Calculated properties

LDA + Kubo-Greenwood on PBEsol geometries run on Mo (Im-3m), randomly placed Mn atoms on Mo sites, 12.0 per 100 lattice sites, begun with parallel moments, atoms at rest, averaged over directions (remark: functionals differ widely on it; from only two cells) finished: residual resistivity of one spin channel alone (spin parallel to the starting moments) = 65 μΩ cm, residual resistivity of one spin channel alone (spin antiparallel to the starting moments) = 5.3 μΩ cm
rev-vdW-DF2 run on bilayer of H-WSeTe (Se-W-Te from the bottom) in AbA BaB stacking, sites lettered from the bottom, anions in capitals (remark: not checked against measurements) finished: electrostatic potential step (vacuum above minus below) = 1265.4 mV, interlayer shear mode of rigid layers = 15.8 cm-1, interlayer breathing mode of rigid layers = 25.5 cm-1
HSE06-D3(BJ)//r2SCAN+rVV10 with a ωB97M-V cluster correction run on otherwise H-covered Ge(110), reaction BCl3(g) → BCl2* + Cl* (dissociative adsorption) at two bonded surface atoms (bare Ge and bare Ge), 1.36 nm² cell (remark: not checked against measurements) finished: adsorption energy before reaction (negative if bound) = -0.46 eV, reaction energy (from the separated reactants to the product) = -1.62 eV
HSE06 on r2SCAN geometries run on In-Ga-Zn oxide (amorphous, 3:2:1 metal atomic ratio), O atom (bonded to 1 In and 2 Ga at 1.90 to 2.07 Å), defect-free, quenched sample 3 (remark: such values missed their lab check; a learned potential made the glass) finished: quadrupole coupling C_Q of ¹⁷O = 4.39 MHz
G0W0@ωB97X-D3(BJ)//ωB97X-D3(BJ) run on gaseous ClF2, name: chlorine difluoride (remark: not checked against measurements) finished: binding energy of occupied level 13 (counted from the highest, with levels of like energy grouped) = 26.9 eV, binding energy of occupied level 14 (counted from the highest, with levels of like energy grouped) = 27.9 eV, binding energy of occupied level 15 (counted from the highest, with levels of like energy grouped) = 37.2 eV, binding energy of occupied level 16 (counted from the highest, with levels of like energy grouped) = 37.6 eV
harmonic transition-state theory on r2SCAN+rVV10//rev-vdW-DF2 run on reaction Sc(acac)3* → Sc(CH3C(O)CHC(CH2)O)(acac)2* + H* on Al/Sc-terminated Al3Sc(111) precovered with 4.9 CH3 per nm², 2.03 nm² cell, acac: acetylacetonate (remark: the same calculation in rev-vdW-DF2 missed its lab check on clean surfaces' barriers; any barrier to entering the layer is left out; may be too fast, as any rise to the separated fragments isn't counted) finished: log10 of the reaction probability per collision from the gas (300 °C, if the layer doesn't block it) = -4.8
r2SCAN meta-GGA run on tetragonal (P42/nmc) HfO2 with Al on 6.25% of the cation sites and P on 6.25% of the cation sites, stress-free, one quasi-random Hf28Al2P2O64 cell (remark: the same calculation in r2SCAN+rVV10 missed its lab check; the tetragonal cell is distorted, and is tetragonal only on average) finished: energy relative to the monoclinic phase = -22.0 meV per formula unit
HSE06 hybrid DFT run on substitutional defect Nb_Te in an unsupported 2H-MoTe2 sheet one monolayer thick (remark: the defect holds the carrier little better than the perfect sheet does; such values missed their lab check) finished: transition level above valence band (-1/-2) = 1.89 eV, transition level below conduction band (-1/-2) = -0.32 eV, transition level relative to the vacuum level (-1/-2) = -3.32 eV
r2SCAN+rVV10 run on amorphous SiO2 with a surface OH concentration of 4.1 × 10¹⁴ cm⁻², etch step (*O)3SiF + CF2(g) → (*O)2SiF-CF2-*O (CF2 inserting into the Si-O back bond), at a site with one Si that starts bonded to F at 1.58, O at 1.60, O at 1.61 and O at 1.63 Å, whose 1.60 Å bond breaks, 1.45 nm² cell (remark: not checked against measurements; one patch of a glass that a learned potential made; one site of one small amorphous model; the reference surface relaxed to a lower form; the surface is metastable, as it has a lower form) finished: adsorption energy before reaction (negative if bound) = -0.23 eV, reaction energy (from the separated reactants to the product) = -0.47 eV, reaction energy (from the separated reactants to the product, at the best site found) = -1.63 eV
harmonic transition-state theory on optB88-vdW//rev-vdW-DF2 run on reaction Ru(Me-amd)2(CO)2* + H* → Ru(Me-amd)(CO)2* + HMe-amd* on Ru(10-15) precovered with 11.8 H per nm², 1.69 nm² cell, HMe-amd: N,N'-dimethylacetamidine, Me-amd: N,N'-dimethylacetamidinate (remark: the same calculation in rev-vdW-DF2 missed its lab check on clean surfaces' barriers; an adsorbed state may be short-lived; the barrier may be far too high, as the path may not begin at the reactant's lowest pose; the barrier may be too low, as DFT didn't follow the whole path; DFT didn't follow the whole path; may be too fast, as any rise to the separated fragments isn't counted) finished: log10 of the forward rate constant in s⁻¹ (200 °C, per site at unit coverages) = -7.8, log10 of the forward rate constant in s⁻¹ (300 °C, per site at unit coverages) = -4.2, log10 of the forward rate constant in s⁻¹ (400 °C, per site at unit coverages) = -1.6
HSE06 hybrid DFT run on a Si vacancy with added 2 H near the interface of SiO2 on Si(001) (model 2), 2.7 Å into the Si from interface 1 (remark: one site in one model; includes a wider rearrangement of the stack; not checked against measurements) finished: binding energy (positive if bound) relative to 2 separate atoms of interstitial H 7.0 Å into the Si (Fermi level at the VBM of Si) = 3.10 eV, binding energy (positive if bound) relative to 2 separate atoms of interstitial H 7.0 Å into the Si (Fermi level at mid-gap of Si) = 4.30 eV, binding energy (positive if bound) relative to 2 separate atoms of interstitial H 7.0 Å into the Si (Fermi level at the CBM of Si) = 3.50 eV
r2SCAN meta-GGA run on 2H-MoS2 (P63/mmc), N on S's site next to W on Mo's site, 2H polytype, at the measured lattice, charge -1 finished: Bader charge of Mo (mean over 2 atoms 2.4 Å from the defect's centre) = 1.39 e, Bader charge of S (one atom 2.4 Å from the defect's centre) = -0.64 e, Bader charge of S (mean over 2 atoms 2.6 Å from the defect's centre) = -0.67 e, Bader charge of S (mean over 2 atoms 3.2 Å from the defect's centre) = -0.67 e, Bader charge of Mo (mean over 2 atoms 3.3 Å from the defect's centre) = 1.25 e, Bader charge of S (mean over 2 atoms 3.4 Å from the defect's centre) = -0.65 e